crystal & symmetry & case & functional & lattice parameter along the a axis [angstrom] & lattice parameter b [angstrom] & c-axis length [angstrom] & average distance from the impurity site to the 9 nearest atoms [angstrom] & ΔV/V (per-atom volumes) [%] \\
\hline
Tl4SiS4 & Cc & Cd substituting for Tl (site 1 of 4), 1 in 16 & HSE06 & 13.31 & 11.41 & 7.742 & 3.342 & -0.374 \\